{"compound": "V4O2H7F", "space_group": "P1", "method": "HISS", "remark": "doubtful: the cell and its end members may not have kept one structure", "energy relative to the composition-weighted average of V2OF4 and V2OH4 in their C2/c forms [meV/atom]": -301.8}